Calculated properties

We ran DFT-PBEsol on tetragonal Y₄Ti₄Sn₃Ge (No. 107) (remark: without LO-TO splitting) and found that its highest phonon wavenumber at q = 0 (without LO–TO splitting) is 243 1/cm.